| crystal | system | method | remark | ⁶⁷Zn quadrupole coupling C_Q (eQV_zz/h) [MHz] |
|---|---|---|---|---|
| amorphous In-Zn mixed oxide with a molar In-to-Zn ratio of 2:1 | Zn atom (bonded to 4 O; 3.98 Å from the defect) at an O vacancy holding two H (charge +2; as one H on metal and a hydroxyl; the missing O was bonded to 4 In; nearest metals In at 1.9 Å, In at 2.0 Å, In at 2.4 Å, In at 2.6 Å and In at 3.3 Å) | HSE06 on r2SCAN geometries | such values missed their lab check; a learned potential made the glass; includes a lasting rearrangement of the glass | 44.4 |
| a-InGaZnO (In:Ga:Zn = 4:1:1) | Zn atom (bonded to 4 O; 3.54 Å from the defect) at interstitial H (charge +1; as a hydroxyl; nearest metals Ga at 2.7 Å, In at 2.7 Å, In at 2.8 Å, In at 2.9 Å and In at 3.0 Å) | HSE06 on r2SCAN geometries | such values missed their lab check; a learned potential made the glass; includes a lasting rearrangement of the glass | -24.5 |